Calculated properties

With DFT (r2SCAN), we obtain for an O atom (bonded to 2 In and 1 Ga; 3.03 Å from the defect) at interstitial H (charge -1; as a hydroxyl; nearest metals Zn at 2.4 Å, In at 2.5 Å, In at 2.5 Å, In at 2.6 Å and Ga at 2.9 Å) in low-density amorphous structure of InGaZnO4 at 5.53 grams per cubic centimetre (remark: such values missed their lab check; a learned potential made the glass; it may ionize in a larger cell; metals trap two of the electrons, and in HSE06 such forms are almost never as stable as charge +1) a C_Q(¹⁷O) of 6.84 MHz and an asymmetry parameter η of the electric field gradient tensor of 0.31.